Computed values

crystal	space group	functional	E_form [eV per atom]
BiBr2CuI2	P2/m, No. 10	PET-OMAD-S+D3(BJ) (machine-learned potential)	-0.65